{"formula": "GeS2 (germanium disulphide)", "sg": "Fdd2, No. 43", "case": "+1.5% shear strain between [001] and [010]", "xc": "DFT-PBEsol", "static dielectric constant": 7.0}